Computed values

With r2SCAN + T-matrix and Boltzmann transport, we obtain for W on In's site in ZnInGaO4 [R3m] (ordered model, charge +2, 1 unpaired electron, no free-carrier scattering, 1e20 defects/cm³, 300 K, relaxation-time approximation) (remark: this method missed its lab check on dopants that give free carriers; the defect's scattering is probably a little low; leaves out scattering by the defect's spin or reorientation; the change in the bonds probably reaches beyond the atoms calculated; the real, disordered material conducts heat much less well) a frequency below which phonons carry 50% of the heat of 1.3 THz and a phonon mean free path at 50% cumulative thermal conductivity of 210 nm.